First-principles data

Task: estimate the LAK on r2SCAN geometries result for an O atom (bonded to 1 In, 1 Ga and 1 Zn at 1.82 to 2.12 Å) in amorphous In-Ga-Zn oxide (In:Ga:Zn = 1:4:1) (defect-free, quenched sample 5) (remark: such values missed their lab check; a learned potential made the glass).
Answer: quadrupole coupling C_Q of ¹⁷O 5.09 MHz

Q: What does r2SCAN ΔSCF on r2SCAN+rVV10 geometries give for a C atom (bonded to 3 H and N; one of 8 alike) of intact adsorbed Hf(NMe2)4 on pristine β-Si3N4(0001) (coverage 0.67 per nm²) (remark: not checked against measurements; the surface is metastable, as it has a lower form; partly dissociated, with a bond stretched by over 18%)?
A: The core-level C 1s binding-energy shift (relative to C bonded to 3 H and N in gaseous Hf(NMe2)4, a mean over 8 such atoms) is 0.31 eV, the initial-state part of the C 1s shift (relative to C bonded to 3 H and N in gaseous Hf(NMe2)4, a mean over 8 such atoms) is 1.31 eV and the final-state (screening) part of the C 1s shift (relative to C bonded to 3 H and N in gaseous Hf(NMe2)4, a mean over 8 such atoms) is -1.00 eV.

Q: What does RPBE//r2SCAN+rVV10 give for the removal of one surface atom as AlF3(g) on hydroxylated α-Al2O3(1-102), with 4.1 terminal OH and 4.1 bridging OH per nm², after adsorbing 3.3 HF per nm² (1.22 nm² cell) (remark: not checked against measurements; an upper bound; the starting surface has a lower form)?
A: The removal energy (at the easiest site found, with any ligands taken from the surface) is 4.63 eV.

Task: estimate the RPBE//r2SCAN+rVV10 result for the reaction SiH2Cl2(g) → SiHCl2* + H* (dissociative adsorption; SiHCl2 goes to the Sb atom and H to the Si atom) at the two atoms of one dimer (bare Si and bare Sb) on clean Si(001)-(2×1) (2.36 nm² cell) (remark: not checked against measurements; a bare dimer is flat rather than buckled in some state).
Answer: adsorption energy before reaction (negative if bound) 0.17 eV and reaction energy (from the separated reactants to the product, at the best site found) -0.06 eV